First-principles data

## C6Si5Ta (space group P-4m2)
GGA-PBEsol results
volume per atom: 11.0 Å³ per atom

## Ag3Nb (space group Pm-3m)
r²SCAN results
volume per atom: 17.9 Å³ per atom

## MoRu4Al3 (space group Cmmm)
r²SCAN results
volume per atom: 13.7 Å³ per atom

## CFI3 (space group Pnma), at 6 GPa
r2SCAN+D3(BJ) results
volume per atom: 24.6 Å³ per atom